DFT results

low-density a-InGaZnO₄ (ρ = 5.24 g/cm³), O atom (bonded to 2 In and 2 Zn at 1.91 to 2.22 Å), defect-free, quenched sample 4 | r2SCAN (remark: such values missed their lab check; a learned potential made the glass) | C_Q(¹⁷O): 2.75 MHz | η (EFG): 0.60
alpha-quartz SiO₂ (P3₂21), Te_O defect, net spin 1 μB at charge +3 and 2 μB at charge +2 | DD-r2SCAN (remark: it has rearranged away from the named sites; an unsure charge correction; the carrier changes its orbital on the way; one vibration describes it poorly; from an extrapolated curve; such barriers missed their lab check, and real ones can be far lower) | ΔE_b for hole capture, q = +2 (classical, from potential energy curves along the configuration coordinate): 0.01 eV